Calculated properties

KBiHf₂O₆ (Pmm2), +1.5% [010] uniaxial strain
functional: r²SCAN
atomic volume: 14.1 Å³ per atom

Li₈CrO₆ (P6₃cm)
functional: PBE+U
cell parameter a: 5.550 Å
cell parameter along the c axis: 10.81 Å

antifluorite potassium telluride
functional: GGA-PBE
remark: doubtful
hole effective mass mh* harmonically averaged over directions: 2.514 mₑ

Mg₂HgSeTe₂ (I-4m2), ε_biax = +2.4% in the (001) plane
functional: GGA-PBEsol
εzz (z normal to the (001) plane): -4.033 %

FeCoNi (Amm2)
functional: GGA-PBEsol
density of states within about 0.2 eV of the Fermi energy: 0.933 states/eV per atom
spin polarization P close to the Fermi level: -54.79 %
maximum local spin moment: 2.382 μ_B

zirconium molybdate (P-3m1), ε_biax = +0.75% in the (0001) plane
functional: PBE+D3(BJ)
remark: doubtful
cell parameter along the c axis: 5.673 Å
εzz (z normal to the (0001) plane): -2.696 %

SrCaMoWO₈ (I-4)
functional: GGA-PBEsol
hole effective mass mh* harmonically averaged over directions: 2.373 mₑ

GaAl2N3 (Cmc21), +3% shear strain between [010] and [100]
functional: GGA-PBEsol
average nearest-neighbor distance: 1.896 Å
min. Ga–1NN distance: 1.947 Å
maximum first-shell Ga–neighbour separation r_max: 1.958 Å

CdHgTe₂ (P3m1), +0.5% [11-20] uniaxial strain
functional: GGA-PBEsol
E_strain: 0.088 meV/atom
uniaxial stress (+ tensile, − compressive): 0.171 GPa

Mo₂Se₃Te (P3m1), ε_biax = -2% in the (0001) plane
functional: PBE+D3(BJ)
atomic volume: 20.1 Å³ per atom

Cd₂ZnS₂Se (Imm2), -1.2% [010] uniaxial strain
functional: Stillinger-Weber (force field)
atomic volume: 24.0 Å³ per atom

In₃P₂Sb (P3m1), ε_biax = +1% in the (0001) plane
functional: DFT-LDA
atomic volume: 28.2 Å³ per atom